Simulation summary

purple gold [Fm-3m], native Al interstitial (Al_i) by r2SCAN meta-GGA (remark: this method missed its lab check on diffusion in compounds) => migration barrier 1.24 eV, activation energy of diffusion, formation plus migration (stoichiometric crystal at 300 °C) 2.74 eV
diffusion of the Ru self-interstitial along the Σ7 (321)[-111] symmetric tilt grain boundary in CsCl-type RuAl by RPBE (remark: not checked against measurements; may depend on the cell's width) => migration barrier (along [1-45]) 1.46 eV, migration barrier in the easiest direction minus the bulk's 0.29 eV, migration barrier in the easiest direction minus the bulk's, plus the segregation energy -2.94 eV